ligand-exchange pathway from NiCl2 + GeH4 to NiHCl + GeH3Cl in the gas phase | PBE0-D3(BJ)//ωB97X-D3(BJ) (remark: not checked against measurements) | heat of reaction ΔH at 298 K 79.3 kJ/mol
cubic boron monoarsenide, S_As center, neutral charge state with 1 unpaired electron | DFT-r2SCAN | d(S–B) for the 3 closest B atoms 1.96 angstrom | S–B bond-stretching force constant (3 nearest B neighbours) 5.8 eV/Å² | separation between sulfur and its 4th closest neighboring boron atom 2.58 angstrom | k_stretch(S–B) for the 4th nearest B 0.6 eV/Å²